Computed values

When gaseous Ti(C5Me5)H3 (name: trihydrido(pentamethylcyclopentadienyl)titanium) is calculated with PBE0-D3(BJ)//ωB97X-D3(BJ) (remark: not checked against measurements), the ionisation energy (vertical) is 8.31 eV, the adiabatic IE with rearrangement upon ionization is 7.00 eV, the E(neutral) − E(anion) with both at the neutral equilibrium geometry is 0.52 eV, the AEA is 0.98 eV and the vertical electron detachment energy of the anion is 1.20 eV.
When gaseous As(NH2)(NHtBu)2 (name: aminobis(tert-butylamino)arsine) is calculated with B2GP-PLYP-D3(BJ)//ωB97X-D3(BJ) (remark: not checked against measurements), the ionisation energy (vertical) is 7.61 eV and the adiabatic ionization energy (AIE) is 7.24 eV.